crystal	system	method	remark	result
a-Al₂O₃/a-SiO₂ stack	Al atom (bonded to 1 H at 1.66 Å and 5 O at 1.84 to 2.23 Å; bonded to the added H; 2.0 Å into the amorphous Al2O3 from the interface) at interstitial H (charge -1; 1.5 Å into the amorphous Al2O3 from the interface) in a stack	r²SCAN ΔSCF on HSE06 geometries	atoms' shifts narrowly missed their lab check; one small model of the interface; the frozen core made Al's shifts 12% off in test molecules	Al 2p chemical shift relative to the same atom in the absence of the defect -0.91 eV
2H-aluminum nitride	As_Al center, charge +2, atom: Al with 4 N at 1.86 to 1.97 Å, 3.2 Å from the defect	HSE06 ΔSCF on r²SCAN geometries	such values missed their lab check, which had only other elements	binding-energy shift of the Al 2p photoemission peak from its position in the defect-free material 1.17 eV
α-aluminum oxide	P_Al center, charge -2, atom: Al with 6 O at 1.82 to 2.35 Å, 2.5 Å from the defect	HSE06 ΔSCF on r²SCAN geometries	such values missed their lab check, which had only other elements	binding-energy shift of the Al 2p photoemission peak from its position in the defect-free material -0.69 eV
Al₂O₃-covered Al₀.₂₅Ga₀.₇₅N(0001)	Al atom (bonded to 2 O at 1.79 to 1.94 Å and 2 N at 1.87 to 1.89 Å; 2.0 Å from the defect's centre; 0.8 Å into the Al0.25Ga0.75N from the interface at the Ga face (0001) of Al0.25Ga0.75N) at an N vacancy (charge +3; 1.5 Å into the Al0.25Ga0.75N from the interface at the Ga face (0001) of Al0.25Ga0.75N) in a stack	r²SCAN ΔSCF on HSE06 geometries	atoms' shifts narrowly missed their lab check; one small model of the interface; the glass has partly ordered; includes a wider rearrangement of the stack; atoms move off their sites; the frozen core made Al's shifts 12% off in test molecules; not converged with the cell's size	Al 2p chemical shift relative to the same atom in the absence of the defect 1.43 eV